Calculations on monoclinic Cd5SeS2Te2 [Cm, No. 8] with HSE06 yield a formation energy of -0.66 eV/atom.
Calculations on Sc2SbTe [R3m] with MS0 (remark: doubtful: it includes the strain energy of another functional's geometry) yield a formation energy of -1.07 eV/atom.